First-principles data

| Crystal | Space group | System | Theory | Remark | Energy of the lowest plasmon for the best-conducting or the mean polarisation [eV] |
|---|---|---|---|---|---|
| orthorhombic PtMnGe | Pnma, #62 | wavelength: 633, thickness: 10 | r²SCAN, for the best-conducting or the mean polarisation | above a zero of ε1 at 2.28 eV that is too damped to count | 16.43 |